compound  space group  system  theory  density of states N(E) averaged over approximately E_F ± 0.2 eV [states/eV per atom]
Si4C3Ge  P-43m  at 8 GPa  r2SCAN meta-GGA  0.125